Computed values

We ran r2SCAN+rVV10 on the band of the scissor of NH2 bonded to Si (one mode per cell) at the reacting site before the step N-H* + B2H6 → N-B2H5* + H2 on β-Si3N4(0001) functionalized with NH2 at 6.0/nm² and NH at 6.0/nm² (1.5 nm² surface cell) (remark: such values missed their lab check in r2SCAN+rVV10) and found that its harmonic frequency is 1528 cm^-1 and its harmonic vibrational frequency upon H-to-D isotopic substitution is 1146 cm^-1.
When the band of the symmetric C-H stretch of CH3 bonded to O (3 modes per cell) at the reacting site after the step Si-H* + Hf(OMe)4 → Si-Hf(OMe)3* + MeOH on H-passivated Si(100)-2×1 surface made up of H–Si–Si–H dimers (1.2 nm² surface cell) is calculated with r2SCAN+rVV10 (remark: the product may have lower forms), the harmonic band position averaged over modes with intensities as weights is 2982 cm^-1, the 0→1 transition wavenumber (Morse oscillator estimate) is 2848 cm^-1 and the harmonic vibrational frequency upon H-to-D isotopic substitution is 2134 cm^-1.